Computed values

Formula  Symmetry  Method  Volume [Å³ per atom]
Ga₉InN₁₂Y₂  P1  GFN1-xTB (tight binding)  13
ordered Zr₀.₅Hf₀.₅O₂  P2₁/m  GGA-PBEsol  11
Si₂TiV  Pmm2  PET-OMat-S (machine-learned potential)  14
ordered In₀.₅Ga₀.₅Te  I222  MACE-MPA-0 (machine-learned potential)  31
InNiTh  P6̄2m  PET-OMat-S (machine-learned potential)  22
ordered SrSe₀.₅S₀.₅  P4/mmm  GGA-PBE  30
MoN₂Ta  P3̄m1  GGA-PBE  10
O₆PbSrTi₂  Fm3̄m  SevenNet-0 (machine-learned potential)  12